Calculated properties

According to r2SCAN+rVV10, one B atom on free-standing monolayer 1H-MoS2 with O in place of one S of the upper face (remark: not checked against measurements) has a further energy gain over its best ordinary site (at a site where it displaces an atom of the sheet, at coarser settings) of 1.49 eV.
At the r2SCAN+rVV10 level, C/1H-WSe$_{2}$ (one C atom, pristine free-standing monolayer) (remark: not checked against measurements) shows a further energy gain over its best ordinary site (at a site where it displaces an atom of the sheet, at coarser settings) of 0.50 eV.
According to r2SCAN+rVV10, C/1H-MoS$_{2}$ (one C atom, pristine free-standing monolayer) (remark: not checked against measurements) has a further energy gain over its best ordinary site (at a site where it displaces an atom of the sheet, at coarser settings) of 1.74 eV.